Compound & Space group & Method & Result \\
\hline
Ti2Ag & I4/mmm & DFT (r2SCAN) & ħω_p 3.97 eV; root-mean-square Fermi velocity 4.43 ×10⁵ m/s; figure of merit ρ$_{0λ}$ 14.7 ×10⁻¹⁶ Ω m²; min. plasma freq. 3.69 eV; Drude plasma energy (maximum over directions) 4.49 eV; resistivity × MFP along the best axis 10.8 ×10⁻¹⁶ Ω m² \\
MnCr$_2$TiSe$_6$ & R3, rhombohedral & DFT (r2SCAN) & effective density of states for holes at T = 300 K 8.9e+19 cm⁻³; splitting between the top valence band and the next same-spin band 0.00 eV; separation of the valence-band edges of the two spin channels 0.28 eV \\
BaN & C2/m, monoclinic & r2SCAN+rVV10 & Ba-5d N(E$_F$) per eV per Ba atom 0.37; N-2p N(E$_F$) per eV per N atom 0.66 \\
TiCo6Sn6 & P6/mmm & DFT (r2SCAN) & Ti-3d N(E$_F$) per eV per Ti atom 0.49; Co-3d N(E$_F$) per eV per Co atom 0.66; Sn-5s N(E$_F$) per eV per Sn atom 0.010; Sn-5p N(E$_F$) per eV per Sn atom 0.083 \\
omega-phase Ti & - & DFT (r2SCAN) & imaginary part of the interband dielectric function at 0.5 eV 85; imaginary part of the interband dielectric function at 0.75 eV 47; imaginary part of the interband dielectric function at 1 eV 35; imaginary part of the interband dielectric function at 1.25 eV 31; imaginary part of the interband dielectric function at 1.5 eV 26; imaginary part of the interband dielectric function at 2 eV 28 \\
Hf$_2$Pt$_9$Bi & P4/mmm, tetragonal & DFT (r2SCAN) & imaginary part of the interband dielectric function at 0.5 eV 18; imaginary part of the interband dielectric function at 0.75 eV 19; imaginary part of the interband dielectric function at 1 eV 26; imaginary part of the interband dielectric function at 1.25 eV 32; imaginary part of the interband dielectric function at 1.5 eV 29; imaginary part of the interband dielectric function at 2 eV 34 \\
LaAgOSe & P4/nmm, tetragonal & DFT (r2SCAN) & in-plane (ab) hole effective mass 0.56 m0; m$_h$* (∥ c) 1.4 m0 \\
MgNi2Ga & P4/mmm & DFT (r2SCAN) & lightness in the CIE L*a*b* color space 73; colour parameter a* 1; yellowness (b*) 8; CIELAB chroma 8 \\
Ba$_2$RhAg$_2$ & C2/m, monoclinic & DFT (r2SCAN) & Ba-5d N(E$_F$) per eV per Ba atom 0.54; Rh-4d N(E$_F$) per eV per Rh atom 0.42; Ag-4d N(E$_F$) per eV per Ag atom 0.039 \\
VO$_2$Te & C2/m, monoclinic & r2SCAN+U+rVV10 & unscreened Drude plasma energy 7.25 eV; smallest eigenvalue of the unscreened plasma frequency tensor 0.26 eV; lowest plasmon frequency 12.34 eV; −ε′/ε″ (633 nm) 1.6; opaque-surface solar absorptance α$_{sol}$ 40 %; fraction of daylight transmitted by a 10-nm-thick film 55 % \\
Ca$_6$SiBi$_2$ & P$\bar{6}$2m, hexagonal & r2SCAN+rVV10 & average Bader volume of Ca 17.5 Å3; average Bader volume of Si 54.4 Å3; average Bader volume of Bi 58.6 Å3 \\
CoPtSn$_4$ & R$\bar{3}$m, rhombohedral & DFT (r2SCAN) & imaginary part of the interband dielectric function at 0.5 eV 38; imaginary part of the interband dielectric function at 0.75 eV 25; imaginary part of the interband dielectric function at 1 eV 27; imaginary part of the interband dielectric function at 1.25 eV 22; imaginary part of the interband dielectric function at 1.5 eV 18; imaginary part of the interband dielectric function at 2 eV 27 \\